## SnMoO4 [I41md], Ta substituting for Mo, 1 in 4
PBEsol+DMFT results
remark: not the ground state
largest lasting moment of a d shell in the paramagnet: 2.685 μB
largest instantaneous moment of a d shell: 2.885 μB

## Mg2TiO4 [P4122]
PBEsol+DMFT results
largest lasting moment of a d shell in the paramagnet: 0.000 μB
largest instantaneous moment of a d shell: 1.158 μB

## cubic Co21B6Ge2 [Fm-3m, #225], Mn-on-Co substitution (next to 12 Co), sublattice concentration 1/21
PBEsol+DMFT results
largest lasting moment of a d shell in the paramagnet: 1.699 μB
largest instantaneous moment of a d shell: 2.644 μB

## Nb4MnFe3 [Im-3m]
PBEsol+DMFT results
largest lasting moment of a d shell in the paramagnet: 0.988 μB
largest instantaneous moment of a d shell: 1.934 μB
mass enhancement of the quasiparticles: 2.339

## rhombohedral intermetallic CoPt2Ni2(11-20) slab [R3m, #160], 5.3 Å thick film
PBEsol+DMFT results
largest lasting moment of a d shell in the paramagnet: 1.663 μB
largest instantaneous moment of a d shell: 1.916 μB
mass enhancement of the quasiparticles: 3.297

## tetragonal intermetallic Co2NiCuAl4 [P4/mmm, #123]
PBEsol+DMFT results
largest lasting moment of a d shell in the paramagnet: 0.283 μB
largest instantaneous moment of a d shell: 1.335 μB

## monoclinic hafnium zirconium vanadium sulfide Hf2Zr2VS10 [C2/m, #12]
PBEsol+DMFT results
largest lasting moment of a d shell in the paramagnet: 1.104 μB
largest instantaneous moment of a d shell: 1.860 μB

## tetragonal palladium nickel selenide PdNi5Se8 [I-4m2, #119], neutral Ni monovacancy (4-fold site), 28-site supercell
PBEsol+DMFT results
largest lasting moment of a d shell in the paramagnet: 0.113 μB
largest instantaneous moment of a d shell: 1.093 μB

## cubic intermetallic VRuCoGa [F-43m, #216]
PBEsol+DMFT results
largest lasting moment of a d shell in the paramagnet: 0.582 μB
largest instantaneous moment of a d shell: 1.792 μB

## intermetallic CoPt, (10-10)-oriented film, around 9 angstroms thick, outermost platinum swapped out for aluminum
PBEsol+DMFT results
largest lasting moment of a d shell in the paramagnet: 1.408 μB
largest instantaneous moment of a d shell: 1.817 μB
mass enhancement of the quasiparticles: 2.861

## cubic intermetallic Rh2NiAl(110) slab [Fm-3m, #225], 8.3 Å thick film
PBEsol+DMFT results
largest lasting moment of a d shell in the paramagnet: 0.684 μB
largest instantaneous moment of a d shell: 1.181 μB
mass enhancement of the quasiparticles: 1.865

## V5S8 [C2/m]
PBEsol+DMFT results
largest lasting moment of a d shell in the paramagnet: 1.885 μB
largest instantaneous moment of a d shell: 2.358 μB

## tetragonal manganese gallium germanide MnGaGe [P4/nmm, #129], Sc-on-Ge substitution, sublattice concentration 1/8
PBEsol+DMFT results
largest lasting moment of a d shell in the paramagnet: 2.665 μB
largest instantaneous moment of a d shell: 3.067 μB

## orthorhombic MoPt2SiGe2 [Pmc2_1, #26]
PBEsol+DMFT results
largest lasting moment of a d shell in the paramagnet: 0.044 μB
largest instantaneous moment of a d shell: 1.698 μB
mass enhancement of the quasiparticles: 1.043

## monoclinic rubidium titanium selenide RbTiSe2(001) slab [C2/c, #15], 11.0 Å thick film
PBEsol+DMFT results
largest lasting moment of a d shell in the paramagnet: 1.065 μB
largest instantaneous moment of a d shell: 1.689 μB

## B20 cobalt monosilicide
PBEsol+DMFT results
largest lasting moment of a d shell in the paramagnet: 0.054 μB
largest instantaneous moment of a d shell: 1.272 μB

## ZrNi5As [P4/mmm], Ga substituting for As, 1 in 4
PBEsol+DMFT results
largest lasting moment of a d shell in the paramagnet: 0.043 μB
largest instantaneous moment of a d shell: 1.023 μB

## rhombohedral intermetallic Mg2ZrNi9 [R-3m, #166]
PBEsol+DMFT results
largest lasting moment of a d shell in the paramagnet: 0.145 μB
largest instantaneous moment of a d shell: 1.005 μB

## monoclinic RhTeBr [C2/m, #12], free-standing 2D crystal, layer number N = 1
PBEsol+DMFT results
largest lasting moment of a d shell in the paramagnet: 0.024 μB
largest instantaneous moment of a d shell: 1.134 μB

## hexagonal tantalum chromium selenide Ta3CrSe8 [P-6m2, #187], Sb-on-Ta substitution (site 2 of 2), sublattice concentration 1/9
PBEsol+DMFT results
remark: not the ground state
largest lasting moment of a d shell in the paramagnet: 2.680 μB
largest instantaneous moment of a d shell: 3.088 μB

## rhombohedral intermetallic Mg2RhAl3 [R-3m, #166], Co-on-Rh substitution, sublattice concentration 1/4
PBEsol+DMFT results
largest lasting moment of a d shell in the paramagnet: 0.136 μB
largest instantaneous moment of a d shell: 1.322 μB

## C15 TiCo2 [Fd-3m, #227]
PBEsol+DMFT results
largest lasting moment of a d shell in the paramagnet: 0.226 μB
largest instantaneous moment of a d shell: 1.632 μB

## trigonal chromium(III) selenide [P-31c, #163], Pt-on-Cr substitution (site 2 of 3), sublattice concentration 1/16
PBEsol+DMFT results
largest lasting moment of a d shell in the paramagnet: 3.359 μB
largest instantaneous moment of a d shell: 3.578 μB

## monoclinic W3VSe5Te3 [Pm, #6]
PBEsol+DMFT results
largest lasting moment of a d shell in the paramagnet: 0.415 μB
largest instantaneous moment of a d shell: 1.888 μB
mass enhancement of the quasiparticles: 1.233

## trigonal WTi2SiC4 [P3m1, #156]
PBEsol+DMFT results
largest lasting moment of a d shell in the paramagnet: 0.098 μB
largest instantaneous moment of a d shell: 1.493 μB

## famatinite Cu3SbS4, Cd-on-Sb substitution, sublattice concentration 1/4
PBEsol+DMFT results
largest lasting moment of a d shell in the paramagnet: 0.013 μB
largest instantaneous moment of a d shell: 0.351 μB

## MnFeAs [P-62m], (10-10) surface, 5.4 Å film
PBEsol+DMFT results
largest lasting moment of a d shell in the paramagnet: 3.576 μB
largest instantaneous moment of a d shell: 3.714 μB

## cubic intermetallic MgMnAu2(110) slab [Fm-3m, #225], 9.0 Å thick film
PBEsol+DMFT results
largest lasting moment of a d shell in the paramagnet: 3.881 μB
largest instantaneous moment of a d shell: 3.940 μB

## rhombohedral intermetallic CoCu [R3m, #160]
PBEsol+DMFT results
largest lasting moment of a d shell in the paramagnet: 0.963 μB
largest instantaneous moment of a d shell: 1.643 μB

## tetragonal intermetallic Ti2NiPd5 [I4/mmm, #139]
PBEsol+DMFT results
largest lasting moment of a d shell in the paramagnet: 0.166 μB
largest instantaneous moment of a d shell: 1.611 μB
mass enhancement of the quasiparticles: 1.246

## WMo2CrN4 [P3m1], Sn substituting for Cr (site 1 of 2), 16.7% Sn
PBEsol+DMFT results
largest lasting moment of a d shell in the paramagnet: 2.529 μB
largest instantaneous moment of a d shell: 3.042 μB

## stannite-type CuMn2InSe4, Ag-on-Mn substitution, sublattice concentration 1/8
PBEsol+DMFT results
largest lasting moment of a d shell in the paramagnet: 4.783 μB
largest instantaneous moment of a d shell: 4.806 μB